Computed values

[transition-state theory on rev-vdW-DF2//r2SCAN+rVV10] clean (100) surface of TiN, dicarbonyl(methylcyclopentadienyl)(nitrosyl)molybdenum adsorbed on a full inhibitor layer of aniline (bound by aniline → C6H6N* + ½ H2; 4.5 per nm²), less one molecule per cell,, simulation cell cross-section 1.78 nm² (remark: not checked against measurements; its electronic state is in doubt; with estimated vibrations): Arrhenius activation energy of molecular desorption at 250 °C = 0.55 eV, base-10 logarithm of the rate constant for desorption of the intact molecule in s⁻¹ at 150 °C = 11.3, base-10 logarithm of the rate constant for desorption of the intact molecule in s⁻¹ at 250 °C = 12.6